Ti3Ta2NbGeSi2 (Amm2) was studied in r2SCAN meta-GGA, where its polycrystalline transverse sound velocity equals 3.332 km s⁻¹ and its elastic Debye temperature θ_D equals 439.3 K.

La2Rh3Ge (P63/mmc) was studied in vdW-DF-C09, where its electronic density of states near the Fermi level (within about 0.4 eV) equals 0.660 states/eV per atom.

Cu10In5B5Se18Br2 (P1) (middle pair) was studied in optPBE-vdW (remark: doubtful: it includes the strain energy of another functional's geometry), where its pair binding energy (negative = bound) equals -0.997 eV.

Br_Se in Zn7S4Se3 (R3) (1 in 6) was studied in SevenNet-l3i5+D3(BJ) (machine-learned potential), where its substitution energy E_sub equals 0.0 eV.